First-principles data

- Hf4TiN5 in R-3m: r2SCAN meta-GGA density 12.35 g/cm³, energy above competing phases 43 meV/atom, cohesive energy 7.34 eV/atom, states at Fermi level 0.33 per eV per atom
- ScPt2Si(112) surface in Cmcm, no. 63: r²SCAN+rVV10 surface energy 1.94 J/m2
- HgSnS3 in Cc, no. 9: HSE06 hybrid DFT calculated band gap 2.03 eV
- SrPbLa8Si6O26 in P3, no. 143: HSE06 hybrid DFT calculated band gap 6.07 eV
- Pb9As4S15 in R3m: HSE06 hybrid DFT calculated band gap 2.21 eV; vs experiment: band gap 1.6 eV (gratonite)
- α-Sr2P2O7: r²SCAN+rVV10 hole self-trapping energy 0.826 eV, depth of the self-trapped hole's level 2.27 eV
- Li12Ag6In(3-1-21) surface in R-3, no. 148: r2SCAN meta-GGA surface energy 0.71 J/m2
- Gd3AlO6 in Cmc21, no. 36, B interstitial (B(i)): r2SCAN meta-GGA binding energy of one added B atom -4.03 eV, volume that one added B atom takes up 6.3 Å³, change of the cell's net moment with one B atom added -1 μB
- Hf9W4B in P63/mmc: r2SCAN meta-GGA shear modulus 77 GPa, Young's modulus 199 GPa
- Fe3Co4 in I4/mmm, no. 139: r2SCAN meta-GGA volume 11.3 Å³/atom
- AsSe2 in C2, no. 5: DD-RSH-CAM with spin-orbit coupling calculated band gap 1.79 eV
- ordered Ba0.25Sr0.75TiO3(211) surface in I4mm, no. 107: r2SCAN meta-GGA (remark: may be polar) surface energy 2.23 J/m2
- ordered GeTe0.8S0.2(010) surface in Imm2, no. 44, alt. termination: r²SCAN+rVV10 surface energy 0.34 J/m2
- SmPt2Cu3 in P6/mmm, (21-30) surface: r2SCAN meta-GGA surface energy 1.67 J/m2
- Ba5Zn5In in P-6m2, no. 187: r2SCAN meta-GGA net moment 0.00 μB/atom
- B1 HfN, neutral N vacancy (V(N)): r2SCAN meta-GGA change of the net moment by a vacancy 0.00 μB